{"compound": "K3Sb2", "space_group": "C2/c", "system": "(110) surface, 6.4 Å film", "method": "r²SCAN", "EA [eV]": 1.34}
{"compound": "Au5Ag2In3(001) surface", "space_group": "No. 15", "system": "film thickness 7.7 Å", "method": "r2SCAN+SOC", "average DOS within approximately ±0.2 eV of the Fermi level [states/eV per atom]": 0.360}
{"compound": "Ni3In4(001) surface", "space_group": "No. 12", "system": "film thickness 14.7 Å", "method": "PBEsol", "average DOS within approximately ±0.2 eV of the Fermi level [states/eV per atom]": 0.579}
{"compound": "LaRuIrP2(100) surface", "space_group": "No. 129", "system": "film thickness 8.4 Å", "method": "r²SCAN", "γ_surf [J/m²]": 1.47}
{"compound": "ZrMoS2Te2", "space_group": "No. 8", "system": "2D form, 2 monolayers", "method": "r2SCAN+D3(BJ)", "average DOS within approximately ±0.2 eV of the Fermi level [states/eV per atom]": 0.681}
{"compound": "YNi2Zn4(001) surface", "space_group": "No. 136", "system": "film thickness 4.0 Å", "method": "optPBE-vdW", "electron work function [eV]": 4.28}
{"compound": "TiRu3Al2", "system": "(010) surface slab, ≈13-Å-thick layer, film plane {110} in the underlying cubic frame, outermost Al exchanged for Ga", "method": "PBEsol", "⟨dNN⟩ [Å]": 2.563, "geometric thickness (center to center of the outermost atoms) [Å]": 10.58, "distance from a substituent to the closest unsubstituted atom of the slab [Å]": 2.600}
{"compound": "CdHg4Te5", "space_group": "No. 44", "method": "PBEsol", "volume [Å³/atom]": 34.4}
{"compound": "RhNiP(100) surface", "space_group": "No. 129", "system": "film thickness 5.2 Å", "method": "PBEsol", "ionization potential [eV]": 5.03}
{"compound": "scheelite-type yttrium orthovanadate(101) surface", "space_group": "No. 88", "system": "film thickness 13.7 Å", "method": "r²SCAN", "γ_surf [J/m²]": 1.10}
{"compound": "LaCu4P3", "space_group": "No. 123", "system": "As_P defect (4-fold site), on 1 of 12 sublattice sites", "method": "OFR2", "remark": "doubtful: it includes the strain energy of another functional's geometry", "substitution energy [eV]": 0.24}
{"compound": "La3IrPt", "space_group": "C2/m", "method": "HSE06", "average DOS within approximately ±0.4 eV of the Fermi level [states/eV per atom]": 0.581}
{"compound": "triclinic CaGe2O5", "system": "Ag_Ge defect (site 3 of 3), on 1 of 8 sublattice sites", "method": "r²SCAN", "substitution energy [eV]": 7.90}
{"compound": "YTlGeBr6", "space_group": "P312", "system": "(11-20) surface, 7.2 Å film", "method": "r²SCAN", "γ_surf [J/m²]": 0.14}
{"compound": "9R lithium metal(0001) surface", "space_group": "No. 166", "system": "film thickness 7.4 Å", "method": "BLYP", "average DOS within approximately ±0.2 eV of the Fermi level [states/eV per atom]": 0.539}
{"compound": "YNiB4", "space_group": "No. 139", "system": "neutral Vac_Ni defect, 24 atoms/cell", "method": "r2SCAN+rVV10", "average DOS within approximately ±0.4 eV of the Fermi level [states/eV per atom]": 0.258}
{"compound": "Ag6Cu", "space_group": "I4/mmm", "system": "neutral Ag vacancy (site 2 of 3), 35-atom cell", "method": "r²SCAN", "average DOS within approximately ±0.4 eV of the Fermi level [states/eV per atom]": 0.259}
{"compound": "CrIr2", "space_group": "P-62m", "system": "neutral Ir vacancy (13-fold site), 27-atom cell, Cr-rich", "method": "r2SCAN+rVV10", "energy of formation [eV]": 2.63}
{"compound": "Ir4SnPb3", "space_group": "Imm2", "method": "MACE-MPA-0 (machine-learned potential)", "bulk modulus K [GPa]": 144}
{"compound": "Sc8As3PSb4", "space_group": "I4/mmm", "method": "r²SCAN", "volume [Å³/atom]": 22.8}
{"compound": "BaAu", "space_group": "Pnma", "system": "Zn substituting for Au, 1 in 16", "method": "vdW-DF3-opt1", "average DOS within approximately ±0.4 eV of the Fermi level [states/eV per atom]": 0.670}
{"compound": "MgCd3Te2Se2", "space_group": "Cmm2", "method": "PBEsol", "speed of sound (longitudinal, polycrystalline) [km/s]": 3.471, "aggregate shear-wave velocity VS [km/s]": 1.631, "Debye characteristic temperature from elastic data [K]": 174.5}
{"compound": "Nb6Mo5Co", "space_group": "C2/m", "system": "neutral Mo vacancy (site 2 of 3), 24-atom cell", "method": "r2SCAN+rVV10", "average DOS within approximately ±0.4 eV of the Fermi level [states/eV per atom]": 0.718}
{"compound": "Hf4C2AsSe(11-20) surface", "space_group": "No. 187", "system": "film thickness 6.8 Å", "method": "v2-sregTM", "theoretical band gap Eg [eV]": 0.00}